Simulation summary

compound  space group  system  theory  remark  result
tetragonal Mn$_2$Pd$_9$Tl (001)  P4/mmm, tetragonal  -  r2SCAN  -  E$_{surf}$ 1.16 J m⁻²
monoclinic Ca$_5$MnO$_6$  C2/m, monoclinic  -  r2SCAN+U  -  formation enthalpy -3.06 eV atom⁻¹
Y3SiS2  Immm  (001) surface  r2SCAN+rVV10  -  electron work function 2.37 eV
rhombohedral KHoO$_2$ (0001)  R-3m, rhombohedral  -  r2SCAN  -  E$_{surf}$ 0.79 J m⁻²
chalcopyrite MgSnAs$_2$ (110)  I-42d, tetragonal  -  band alignment in G0W0 (on r2SCAN's bands)  about 0.3 eV less on a face of like energy  ionisation energy of the most stable surface (G₀W₀) 5.97 eV; depth of the G0W0 quasiparticle conduction band edge below the vacuum level 4.48 eV
trigonal Y$_3$P$_2$Se  P-3m1, trigonal  -  r2SCAN+rVV10  -  modulus of rigidity 61 GPa; elastic modulus 150 GPa
monoclinic AgCu$_7$Ga$_8$O$_{16}$ (120)  C2/m, monoclinic  -  r2SCAN  -  VBM depth below vacuum 4.95 eV
tetragonal AgCuHgGeTe$_4$ (121)  I-4, tetragonal  -  r2SCAN  -  E$_{surf}$ 0.34 J m⁻²